Calculated properties

- CuPt-ordered InP₀.₅As₀.₅ in No. 160: PBE+D3 calculated largest spacing between adjacent energy levels near the Fermi level 0.201 eV, calculated gap between the highest occupied and lowest unoccupied levels 0.201 eV